First-principles data

formula; symmetry; functional; remark; mixing enthalpy with respect to I-42m CuHg2GaTe4 and I-42m CuHg2GaS4 [meV atom⁻¹]
CuGaHg2S2Te2; C2; LAK; doubtful: it includes the strain energy of another functional's geometry; 21.48